Crystal & Case & Theory & Remark & Initial-state ΔBE(In 1s) vs. the In mean in the defect-free film [eV] & Initial-state chemical shift of the In 1s XPS binding energy from the same atom's defect-free value [eV] \\
\hline
amorphous In-Ga-Zn oxide (In:Ga:Zn = 1:2:1) & In atom (bonded to 6 O; 3.39 Å from the defect) at an O vacancy with one H 3.5 Å away (charge -1; as H on metal; the missing O was bonded to 1 In and 2 Ga; the metals nearest to the vacant site are In at 1.5 Å, Ga at 1.7 Å, In at 2.6 Å, Ga at 2.9 Å and Ga at 3.2 Å) & DFT-r2SCAN & not checked against measurements; a learned potential made the glass; metals trap two of the electrons, and in HSE06 such forms are almost never as stable as charge +1; without the cell's charged background, about 0.2 eV higher per unit of positive charge; with the core hole its sign may differ & -0.53 & -0.29 \\
non-crystalline InGaZnO₄ formed by cooling at 3 kelvin per picosecond & In atom (bonded to 6 O; 3.71 Å from the defect) at interstitial H (charge +1; as a hydroxyl; nearest metals Ga at 2.5 Å, In at 2.7 Å, Ga at 2.9 Å, In at 3.1 Å and Zn at 3.1 Å) & DFT-r2SCAN & not checked against measurements; a learned potential made the glass; without the cell's charged background, about 0.2 eV higher per unit of positive charge; with the core hole its sign may differ & 0.01 & 0.03 \\
amorphous In-Zn oxide (In:Zn = 2:1) & In atom (bonded to 6 O; 2.59 Å from the defect) at interstitial H (charge +1; as a hydroxyl; nearest metals In at 2.6 Å, In at 2.6 Å, In at 2.9 Å, In at 3.4 Å and In at 3.5 Å) & DFT-r2SCAN & not checked against measurements; a learned potential made the glass; without the cell's charged background, about 0.2 eV higher per unit of positive charge; with the core hole its sign may differ & 0.28 & 0.29 \\
amorphous In-Ga-Zn oxide (In:Ga:Zn = 1:3:6) & In atom (bonded to 6 O; 3.97 Å from the defect) at an O vacancy (charge +2; the missing O was bonded to 2 Ga and 1 Zn; nearest metals Ga at 2.0 Å, Zn at 2.5 Å, Zn at 3.1 Å, Ga at 3.2 Å and Zn at 3.4 Å) & DFT-r2SCAN & not checked against measurements; a learned potential made the glass; includes a lasting rearrangement of the glass; without the cell's charged background, about 0.2 eV higher per unit of positive charge; with the core hole its sign may differ & -0.31 & -0.02 \\
amorphous oxide with a metal composition of In:Ga:Zn = 10:1:1 & In atom (bonded to 6 O; 2.36 Å from the defect) at an O vacancy (charge +2; the missing O was bonded to 3 In; nearest metals In at 1.8 Å, In at 2.4 Å, In at 2.5 Å, In at 3.2 Å and In at 3.3 Å) & DFT-r2SCAN & not checked against measurements; a learned potential made the glass; without the cell's charged background, about 0.2 eV higher per unit of positive charge; with the core hole its sign may differ & -0.06 & 0.38 \\
amorphous In-Ga oxide (In:Ga = 2:1) & In atom (bonded to 5 O; to 6 O without the defect; 2.52 Å from the defect) at an O vacancy (charge +2; the missing O was bonded to 2 In and 1 Ga; nearest metals Ga at 2.0 Å, In at 2.0 Å, In at 2.5 Å, In at 3.4 Å and In at 3.4 Å) & DFT-r2SCAN & not checked against measurements; a learned potential made the glass; without the cell's charged background, about 0.2 eV higher per unit of positive charge; with the core hole its sign may differ & 0.22 & 0.40 \\
In-Ga-O in the amorphous phase (In:Ga at. ratio 1:2) & In atom (bonded to 6 O; 3.30 Å from the defect) at an O vacancy holding one H (charge +1; as H on metal; the missing O was bonded to 1 In and 3 Ga; nearest metals Ga at 1.9 Å, Ga at 1.9 Å, Ga at 2.2 Å, In at 2.3 Å and Ga at 3.4 Å) & DFT-r2SCAN & not checked against measurements; a learned potential made the glass; without the cell's charged background, about 0.2 eV higher per unit of positive charge; with the core hole its sign may differ & -0.05 & 0.18 \\
a-In₂O₃ & In atom (with a share of the trapped electrons; neighbours O at 2.21, 2.23, 2.26, 2.26 and 2.53 Å; nearest metal In at 3.12 Å; 1.76 Å from the defect) at an O vacancy (charge 0; the missing O was bonded to 4 In; nearest metals In at 1.8 Å, In at 1.9 Å, In at 2.2 Å, In at 2.9 Å and In at 3.5 Å) & DFT-r2SCAN & not checked against measurements; a learned potential made the glass; it may ionize in a larger cell; with the core hole its sign may differ & 0.62 & 0.33 \\